{"compound": "a-InGaZnO4", "system": "O atom (bonded to 1 In, 1 Ga and 1 Zn; 3.31 Å from the defect) at an O vacancy holding two H (charge 0; as two H on metals; the missing O was bonded to 1 Ga and 2 Zn; nearest metals Zn at 1.5 Å, Zn at 2.7 Å, Zn at 2.8 Å, Zn at 3.5 Å and Ga at 3.5 Å)", "method": "r²SCAN", "remark": "such values missed their lab check; a learned potential made the glass; the structure isn't a minimum in HSE06; includes a lasting rearrangement of the glass", "oxygen-17 quadrupolar coupling C_Q [MHz]": 4.74, "electric field gradient asymmetry parameter": 0.52}
{"compound": "amorphous oxide of In and Zn in the atomic ratio 1:3", "system": "O atom (bonded to 1 In and 3 Zn; 3.08 Å from the defect) at an O vacancy holding one H (charge +1; as H on metal; the missing O was bonded to 2 In and 2 Zn; nearest metals Zn at 1.8 Å, In at 2.2 Å, In at 2.4 Å, Zn at 2.6 Å and Zn at 3.0 Å)", "method": "HSE06 on r2SCAN geometries", "remark": "such values missed their lab check; a learned potential made the glass", "oxygen-17 quadrupolar coupling C_Q [MHz]": 2.64}
{"compound": "In-Ga-Zn oxide (amorphous, 2:2:1 metal atomic ratio)", "system": "O atom (bonded to 2 Ga and 1 Zn; 3.85 Å from the defect) at interstitial H (charge -1; as H on metal; nearest metals In at 1.9 Å, In at 2.0 Å, Ga at 2.6 Å, Ga at 3.1 Å and In at 3.1 Å)", "method": "r²SCAN", "remark": "such values missed their lab check; a learned potential made the glass; usually not the lowest form at this charge", "oxygen-17 quadrupolar coupling C_Q [MHz]": 5.59, "electric field gradient asymmetry parameter": 0.54}
{"compound": "a-In2O3", "system": "O atom (bonded to 4 In; to 3 In without the defect; 3.78 Å from the defect) at an O vacancy holding two H (charge 0; as two H on metals; the missing O was bonded to 4 In; nearest metals In at 1.8 Å, In at 2.4 Å, In at 2.5 Å, In at 3.1 Å and In at 3.7 Å)", "method": "r²SCAN", "remark": "such values missed their lab check; a learned potential made the glass", "oxygen-17 quadrupolar coupling C_Q [MHz]": -1.82, "electric field gradient asymmetry parameter": 0.78}
{"compound": "In-Ga-Zn oxide (amorphous, 2:1:1 metal atomic ratio)", "system": "O atom (bonded to 2 Ga and 2 Zn; 3.25 Å from the defect) at an O vacancy (charge 0; the missing O was bonded to 2 In and 2 Zn; nearest metals Zn at 1.6 Å, Zn at 1.9 Å, In at 2.1 Å, In at 2.5 Å and Ga at 3.4 Å)", "method": "HSE06 on r2SCAN geometries", "remark": "such values missed their lab check; a learned potential made the glass", "oxygen-17 quadrupolar coupling C_Q [MHz]": 1.96}
{"compound": "In-Ga-Zn oxide (amorphous, 1:1:2 metal atomic ratio)", "system": "O atom (bonded to 1 In and 3 Zn; 3.07 Å from the defect) at an O vacancy (charge 0; the missing O was bonded to 1 In and 2 Ga; nearest metals Ga at 1.5 Å, Ga at 1.6 Å, In at 2.3 Å, Zn at 3.1 Å and Ga at 3.4 Å)", "method": "LAK on r2SCAN geometries", "remark": "such values missed their lab check; a learned potential made the glass", "oxygen-17 quadrupolar coupling C_Q [MHz]": -2.13}
{"compound": "In-Ga-Zn oxide (amorphous, 3:1:2 metal atomic ratio)", "system": "O atom (bonded to 1 In and 3 Zn at 1.91 to 2.22 Å), defect-free, melt-quenched sample 6", "method": "HSE06 on r2SCAN geometries", "remark": "such values missed their lab check; a learned potential made the glass", "oxygen-17 quadrupolar coupling C_Q [MHz]": 4.43}
{"compound": "amorphous oxide of Ga and Zn in the atomic ratio 5:1", "system": "O atom (bonded to 2 Ga and 1 Zn at 1.81 to 1.98 Å), defect-free, melt-quenched sample 1", "method": "HSE06 on r2SCAN geometries", "remark": "such values missed their lab check; a learned potential made the glass", "oxygen-17 quadrupolar coupling C_Q [MHz]": 4.85}
{"compound": "In-Ga-Zn oxide (amorphous, 1:2:1 metal atomic ratio)", "system": "O atom (bonded to 2 Ga and 1 Zn at 1.84 to 1.95 Å), defect-free, melt-quenched sample 1", "method": "r²SCAN", "remark": "such values missed their lab check; a learned potential made the glass", "oxygen-17 quadrupolar coupling C_Q [MHz]": 4.99, "electric field gradient asymmetry parameter": 0.57}
{"compound": "a-Ga2O3", "system": "O atom (bonded to 3 Ga; 2.91 Å from the defect) at an O vacancy holding one H (charge +1; as H on metal; the missing O was bonded to 3 Ga; nearest metals Ga at 1.7 Å, Ga at 2.0 Å, Ga at 2.0 Å, Ga at 2.9 Å and Ga at 3.1 Å)", "method": "HSE06 on r2SCAN geometries", "remark": "such values missed their lab check; a learned potential made the glass", "oxygen-17 quadrupolar coupling C_Q [MHz]": 5.67}
{"compound": "amorphous oxide of In and Ga in the atomic ratio 1:1", "system": "O atom (bonded to 1 In and 2 Ga at 1.83 to 2.11 Å), defect-free, melt-quenched sample 1", "method": "r2SCAN with semicore states", "remark": "such values missed their lab check; a learned potential made the glass", "oxygen-17 quadrupolar coupling C_Q [MHz]": 5.83}
{"compound": "In-Ga-Zn oxide (amorphous, 5:1:6 metal atomic ratio)", "system": "O atom (bonded to 4 In; 3.49 Å from the defect) at an O vacancy (charge +2; the missing O was bonded to 3 In and 1 Zn; nearest metals In at 2.4 Å, In at 2.5 Å, Zn at 2.7 Å, In at 2.9 Å and Zn at 3.1 Å)", "method": "HSE06 on r2SCAN geometries", "remark": "such values missed their lab check; a learned potential made the glass", "oxygen-17 quadrupolar coupling C_Q [MHz]": 2.41}
{"compound": "amorphous In-Ga-Zn oxide (In:Ga:Zn = 2:3:1)", "system": "O atom (bonded to 1 In and 2 Ga; 2.68 Å from the defect) at an O vacancy holding one H (charge -1; as H on metal; the missing O was bonded to 1 In and 2 Ga; nearest metals Ga at 1.6 Å, Ga at 2.2 Å, In at 2.5 Å, Ga at 2.7 Å and Ga at 3.5 Å)", "method": "HSE06 on r2SCAN geometries", "remark": "such values missed their lab check; a learned potential made the glass; it may ionize in a larger cell; metals trap two of the electrons, and in HSE06 such forms are almost never as stable as charge +1", "oxygen-17 quadrupolar coupling C_Q [MHz]": 5.95}
{"compound": "In-Ga-Zn oxide (amorphous, 4:1:1 metal atomic ratio)", "system": "O atom (bonded to 2 In, 1 Ga and 1 Zn; 2.45 Å from the defect) at interstitial H (charge -1; as H on metal; nearest metals Zn at 1.8 Å, In at 1.8 Å, In at 2.8 Å, Ga at 2.9 Å and In at 3.0 Å)", "method": "LAK on r2SCAN geometries", "remark": "such values missed their lab check; a learned potential made the glass; usually not the lowest form at this charge", "oxygen-17 quadrupolar coupling C_Q [MHz]": 2.06}
{"compound": "amorphous oxide of In and Ga in the atomic ratio 3:1", "system": "O atom (bonded to 4 In; 3.51 Å from the defect) at an O vacancy holding one H (charge -1; as H on metal; the missing O was bonded to 2 In and 1 Ga; nearest metals In at 2.0 Å, In at 2.0 Å, In at 3.4 Å, In at 3.4 Å and In at 3.5 Å)", "method": "LAK on r2SCAN geometries", "remark": "such values missed their lab check; a learned potential made the glass; metals trap two of the electrons, and in HSE06 such forms are almost never as stable as charge +1", "oxygen-17 quadrupolar coupling C_Q [MHz]": 1.12}
{"compound": "In-Ga-Zn oxide (amorphous, 10:1:1 metal atomic ratio)", "system": "O atom (bonded to 4 In at 2.08 to 2.29 Å), defect-free, melt-quenched sample 1", "method": "r2SCAN with semicore states", "remark": "such values missed their lab check; a learned potential made the glass", "oxygen-17 quadrupolar coupling C_Q [MHz]": -2.11}
{"compound": "amorphous In-Zn oxide (In:Zn = 1:2)", "system": "O atom (bonded to 2 In and 2 Zn at 2.01 to 2.26 Å), defect-free, quenched sample 2", "method": "HSE06 on r2SCAN geometries", "remark": "such values missed their lab check; a learned potential made the glass", "oxygen-17 quadrupolar coupling C_Q [MHz]": 2.35}
{"compound": "amorphous oxide of Ga and Zn in the atomic ratio 1:1", "system": "O atom (bonded to 4 Zn; 3.24 Å from the defect) at an O vacancy holding two H (charge 0; as two H on metals; the missing O was bonded to 2 Ga and 1 Zn; nearest metals Ga at 1.8 Å, Zn at 1.9 Å, Ga at 2.2 Å, Zn at 3.2 Å and Ga at 3.2 Å)", "method": "HSE06 on r2SCAN geometries", "remark": "such values missed their lab check; a learned potential made the glass", "oxygen-17 quadrupolar coupling C_Q [MHz]": 3.09}
{"compound": "amorphous In-Ga-Zn oxide (In:Ga:Zn = 1:3:2)", "system": "O atom (bonded to 3 Ga and 1 Zn at 1.94 to 2.07 Å), defect-free, quenched sample 3", "method": "HSE06 on r2SCAN geometries", "remark": "such values missed their lab check; a learned potential made the glass", "oxygen-17 quadrupolar coupling C_Q [MHz]": -2.01}
{"compound": "In-Ga-Zn oxide (amorphous, 4:2:3 metal atomic ratio)", "system": "O atom (bonded to 1 In and 2 Ga; 2.95 Å from the defect) at interstitial H (charge -1; as H on metal; nearest metals In at 2.0 Å, In at 2.0 Å, In at 2.3 Å, Zn at 3.0 Å and Zn at 3.0 Å)", "method": "r²SCAN", "remark": "such values missed their lab check; a learned potential made the glass; usually not the lowest form at this charge; includes a lasting rearrangement of the glass", "oxygen-17 quadrupolar coupling C_Q [MHz]": 5.14, "electric field gradient asymmetry parameter": 0.45}
{"compound": "In-Ga-Zn oxide (amorphous, 5:1:3 metal atomic ratio)", "system": "O atom (bonded to 2 In and 1 Ga at 1.83 to 2.15 Å), defect-free, melt-quenched sample 3", "method": "HSE06 on r2SCAN geometries", "remark": "such values missed their lab check; a learned potential made the glass", "oxygen-17 quadrupolar coupling C_Q [MHz]": 4.42}
{"compound": "amorphous oxide of Ga and Zn in the atomic ratio 1:2", "system": "O atom (neighbours Ga at 1.85 Å (which has 4 O), Zn at 2.02 Å (4 O), Zn at 2.03 Å (4 O), Zn at 2.20 Å (4 O); 2.89 Å from the defect) at an O vacancy (charge 0; the missing O was bonded to 2 Ga and 1 Zn; nearest metals Ga at 1.5 Å, Ga at 1.6 Å, Zn at 2.0 Å, Zn at 2.7 Å and Zn at 3.6 Å)", "method": "HSE06 on r2SCAN geometries", "remark": "such values missed their lab check; a learned potential made the glass", "oxygen-17 quadrupolar coupling C_Q [MHz]": 3.76, "electric field gradient asymmetry parameter": 0.20}